Simulation summary

Q: What does r²SCAN+rVV10 give for Rb2MoAs2O9 [P-1, no. 2]?
A: The density is 4.11 g/cm³, the energy above competing phases is -14 meV/atom and the cohesive energy is 4.67 eV/atom.

Q: What does DFT (r2SCAN) give for Cu2CdSiSe2S2 [C2, no. 5]?
A: The density is 4.93 g/cm³, the energy above competing phases is 12 meV/atom and the cohesive energy is 3.61 eV/atom.

Task: estimate the r²SCAN+rVV10 result for intermetallic La4CoGa [C2/c, no. 15].
Answer: density 6.71 g/cm³, energy above competing phases 59 meV/atom, cohesive energy 4.37 eV/atom and states at Fermi level 0.85 per eV per atom

Q: What does r²SCAN0 give for the barium strontium palladium oxide Ba23Sr8PdO32 [P4/mmm, no. 123]?
A: The density is 5.88 g/cm³ and the energy above competing phases is 80 meV/atom.

Q: What does DFT (r2SCAN) give for the gallium tin telluride Ga2SnTe [I-42d, no. 122]?
A: The density is 5.35 g/cm³, the energy above competing phases is 36 meV/atom and the cohesive energy is 2.99 eV/atom.

Q: What does r²SCAN+rVV10 give for the lanthanum titanium oxide La2Ti3O9 [C2/m, no. 12]?
A: The density is 5.40 g/cm³, the energy above competing phases is 28 meV/atom and the cohesive energy is 7.09 eV/atom.

Q: What does DFT (r2SCAN) give for intermetallic Mg2IrGa [Fm-3m, no. 225]?
A: The density is 8.14 g/cm³, the energy above competing phases is 247 meV/atom, the cohesive energy is 3.61 eV/atom and the states at Fermi level is 0.35 per eV per atom.

Q: What does DFT (r2SCAN) give for the potassium zinc titanium oxide K2ZnTiO4 [Pca21, no. 29]?
A: The density is 3.35 g/cm³, the energy above competing phases is 10 meV/atom and the cohesive energy is 4.79 eV/atom.

Q: What does DFT (r2SCAN) give for KAu3Ge [P4/nmm]?
A: The density is 10.26 g/cm³, the energy above competing phases is 4 meV/atom, the cohesive energy is 3.26 eV/atom and the states at Fermi level is 0.21 per eV per atom.

Task: estimate the DFT (r2SCAN) result for the thorium molybdenum carbide ThMoC2 [Pnma, no. 62] (NM calculation).
Answer: density 10.28 g/cm³, cohesive energy 7.04 eV/atom and states at Fermi level 0.223 per eV per atom

As measured, TlLuTe2 (R-3m) has a density of 7.73 g/cm³ (α-NaFeO2 type, X-ray density).
Q: What does DFT (r2SCAN) give for the thallium lutetium telluride TlLuTe2 [R-3m, no. 166]?
A: The density is 7.79 g/cm³, the energy above competing phases is -54 meV/atom and the cohesive energy is 3.91 eV/atom.

In the lab, SnO2 (P42/mnm) shows a density of 6.9 g/cm³ (cassiterite, specific gravity).
Task: estimate the rev-vdW-DF2 result for rutile SnO2.
Answer: density 6.75 g/cm³ and energy above competing phases -444 meV/atom

Task: estimate the DFT (r2SCAN) result for the molybdenum platinum boride MoPt15B16 [Cm, no. 8].
Answer: density 14.33 g/cm³, energy above competing phases 64 meV/atom, cohesive energy 6.11 eV/atom and states at Fermi level 0.26 per eV per atom

Task: estimate the DFT (r2SCAN) result for Ta5Si3F [P63/mcm, no. 193].
Answer: density 12.56 g/cm³, cohesive energy 6.73 eV/atom and states at Fermi level 0.513 per eV per atom

Q: What does DFT (PBEsol) give for the barium platinum antimonide Ba2PtSb2 [C2/m, no. 12]?
A: The density is 7.28 g/cm³, the energy above competing phases is 25 meV/atom and the states at Fermi level is 0.43 per eV per atom.

Q: What does DFT (r2SCAN) give for the zirconium nickel phosphide ZrNiP2 [P4/nmm, no. 129]?
A: The density is 6.08 g/cm³, the energy above competing phases is 25 meV/atom, the cohesive energy is 5.31 eV/atom and the states at Fermi level is 0.25 per eV per atom.